Simulation summary

We ran revPBE on the (010) surface of MnP-type PtGe (space group Pnma) (9.2 Å film) and found that its work function is 4.64 eV. We ran PBEsol on the (100) orthorhombic TiZr surface (space group Pmmn, #59) (d_slab = 6.1 Å) and found that its work function is 3.25 eV.